First-principles data

hexagonal lanthana, aluminum–fluorine complex (Al_La–F_O), in its lowest form at each charge by r2SCAN (remark: not checked against measurements) -> E(+1/0) - E_VBM 3.92 eV, pressure dependence of the (+1/0) level above E_V, d(E_T − E_V)/dP 6 meV/GPa, pressure dependence of the (+1/0) level depth below E_C, d(E_C − E_T)/dP -4 meV/GPa
w-aluminum nitride, yttrium–vacancy complex (Y_Al–Va_Al), net spin 2 μB at charge +1 and 3 μB at charge 0, in a metastable form at charge 0 by HSE06 (remark: the same atoms are lower as another defect; a lower electronic state was found) -> E(+1/0) - E_VBM 3.33 eV, E_CBM - E(+1/0) 2.27 eV
monoclinic hafnia, carbon–nitrogen complex (C_O–N_O), in its lowest form at each charge by DD-r2SCAN (remark: its two charges lie on unlike sites or axes; not checked against measurements) -> E(+2/+1) - E_VBM 3.73 eV, pressure dependence of the (+2/+1) level above E_V, d(E_T − E_V)/dP 1 meV/GPa, pressure dependence of the (+2/+1) level depth below E_C, d(E_C − E_T)/dP 7 meV/GPa
anatase titanium dioxide, titanium-site ruthenium by r2SCAN with HSE06 band edges (remark: less sure for a partly filled d or f shell; a charge may not be stable; the host's gap is unsure) -> E(+3/+2) - E_VBM 0.98 eV, E_CBM - E(+3/+2) 2.66 eV, E(+2/+1) - E_VBM 1.09 eV, E_CBM - E(+2/+1) 2.54 eV, E(−1/−2) - E_VBM 3.36 eV, E_CBM - E(−1/−2) 0.27 eV
wurtzite gallium nitride, gallium-site cerium by G0W0 from r2SCAN + r2SCAN relaxation energies (remark: less sure for a partly filled d or f shell; the host's gap may be too narrow; a doubtful quasiparticle; not converged with the cell's size; not checked against measurements) -> E(+1/0) - E_VBM 2.22 eV
iodine atom replacing sulfur in a free-standing 1T-HfS2 monolayer by r2SCAN+rVV10+SOC (remark: a shallow level, mostly set by the cell's size; depends on the cell's size; such values missed their lab check) -> E(+1/0) - E_VBM 1.32 eV, E_CBM - E(+1/0) 0.24 eV, charge-state transition energy E(+1/0) on the absolute vacuum scale -5.32 eV
HZO (space group No. 4), oxygen-site nitrogen, an ordered alloy, on the 2a site with 2 Zr + 1 Hf + 1 O neighbours at a mean 2.21 Å by HSE06 (remark: a charge may not be stable; an unsure finite-size correction; the carriers may be the host's own; the host's gap may be too narrow; not checked against measurements) -> E(+5/+4) - E_VBM 0.15 eV, E_CBM - E(+5/+4) 5.59 eV
YAl3N4 (space group Cm), B on Y's site, an ordered alloy by DD-RSH-CAM (remark: a charge may not be stable) -> E(+2/+1) - E_VBM 1.43 eV, E_CBM - E(+2/+1) 2.83 eV, E(+1/0) - E_VBM 1.54 eV, E_CBM - E(+1/0) 2.73 eV
GeSi3 (space group P-4m2), Pd on Si's site, an ordered alloy, on the 1c site with 4 Si neighbours at a mean 2.36 Å by G0W0 from r2SCAN + r2SCAN relaxation energies (remark: less sure for a partly filled d or f shell; a charge may not be stable; not converged with the cell's size; not checked against measurements) -> E(+2/+1) - E_VBM -0.02 eV
interstitially incorporated Mn in amorphous SiO2, mean over cells' lowest sites by PBEsol on r2SCAN geometries (remark: not checked against measurements; a learned potential made the glass) -> E(+2/0) - E_VBM 2.88 eV
an extra Mo atom in amorphous GeO2, mean over cells' lowest sites by r2SCAN (remark: not checked against measurements; a learned potential made the glass) -> E(+3/+2) - E_VBM 1.25 eV, E(+2/+1) - E_VBM 1.71 eV, E(+1/0) - E_VBM 3.07 eV
ScAl7N8 (space group No. 8), scandium-site iron, an ordered alloy by HSE06 (remark: less sure for a partly filled d or f shell; a charge may not be stable; the host's gap may be too narrow; this method missed its lab check) -> E(+2/+1) - E_VBM 0.13 eV, E_CBM - E(+2/+1) 5.25 eV
t-zirconium dioxide, zirconium-site barium by r2SCAN with HSE06 band edges (remark: the host's gap may be too narrow; the carriers probably lie mostly on the host's atoms) -> E(0/−2) - E_VBM 1.72 eV, E_CBM - E(0/−2) 3.99 eV
GaAl7N8 (space group No. 8), gallium-site ruthenium, an ordered alloy by r2SCAN with HSE06 band edges (remark: less sure for a partly filled d or f shell; a charge may not be stable; an unsure finite-size correction; the host's gap may be too narrow) -> E(+3/+2) - E_VBM 0.22 eV, E_CBM - E(+3/+2) 5.01 eV
an adatom of Sn on free-standing monolayer GaS by r2SCAN+rVV10 (remark: such values missed their lab check) -> E(+2/+1) - E_VBM 0.05 eV, E_CBM - E(+2/+1) 2.76 eV, charge-state transition energy E(+2/+1) on the absolute vacuum scale -6.44 eV, E(+1/0) - E_VBM 1.56 eV, E_CBM - E(+1/0) 1.25 eV, charge-state transition energy E(+1/0) on the absolute vacuum scale -4.94 eV
interstitially incorporated Cu in amorphous Nb2O5, mean over cells' lowest sites by HSE06 on r2SCAN geometries (remark: not checked against measurements; a learned potential made the glass) -> E(+2/+1) - E_VBM 2.74 eV
rhombohedral yttrium oxyfluoride, fluorine-site silicon by HSE06 (remark: an unsure finite-size correction; the host's gap may be too narrow) -> E(+5/+3) - E_VBM 3.50 eV, E_CBM - E(+5/+3) 3.13 eV
wurtzite cadmium selenide, cadmium-site gadolinium by DD-RSH-CAM + a hydrogenic model with r2SCAN's band mass (remark: spin-orbit coupling matters here, and is left out; this method missed its lab check; 4f levels left out) -> E(+1/0) - E_VBM 2.09 eV, E_CBM - E(+1/0) 0.02 eV
tantalum(V) nitride (space group No. 63), nitrogen-site silicon, on the 8f site with 4 Ta neighbours at a mean 2.12 Å by r2SCAN with HSE06 band edges (remark: a lower state may be missing; a charge may not be stable; this method missed its lab check) -> E(+5/+3) - E_VBM 1.87 eV, E_CBM - E(+5/+3) 0.40 eV
a vacancy of Mo in free-standing monolayer 2H-MoS2 by HSE06 (remark: a charge is only barely stable; such values missed their lab check) -> E(+1/0) - E_VBM 0.03 eV, E_CBM - E(+1/0) 2.19 eV, charge-state transition energy E(+1/0) on the absolute vacuum scale -6.34 eV, E(−1/−2) - E_VBM 2.14 eV, E_CBM - E(−1/−2) 0.08 eV, charge-state transition energy E(-1/-2) on the absolute vacuum scale -4.23 eV
2H-molybdenum ditelluride (space group No. 194), molybdenum-site aluminum by HSE06 (remark: not checked against measurements) -> E(0/−1) - E_VBM 0.42 eV, E_CBM - E(0/−1) 0.79 eV, E(−1/−2) - E_VBM 0.87 eV, E_CBM - E(−1/−2) 0.34 eV
nitrogen substituting for oxygen in amorphous indium zinc oxide with In:Zn = 1:3, at an O site originally bonded to Zn at 1.96 Å, Zn at 1.96 Å, Zn at 2.00 Å, Zn at 2.05 Å by r2SCAN (remark: a learned potential made the glass; not checked against measurements, and a related check on crystals missed; one site in one model) -> E(+1/−1) - E_VBM 0.21 eV
IGZO (space group No. 10), hydrogen–oxygen complex (H_i–O_i), with its cations ordered, net spin 1 μB at charge 0 and 0 μB at charge -1 by r2SCAN (remark: one charge is never the lowest (negative U); this method missed its lab check) -> E(0/−1) - E_VBM 0.61 eV, E_CBM - E(0/−1) 1.18 eV
beta-silicon nitride, vacant nitrogen site, on the N site with 3 Si neighbours at a mean 1.73 Å, net spin 1 μB at charge +2 and 0 μB at charge +1 by HSE06 (remark: one charge is never the lowest (negative U)) -> E(+2/+1) - E_VBM 0.06 eV, E_CBM - E(+2/+1) 5.71 eV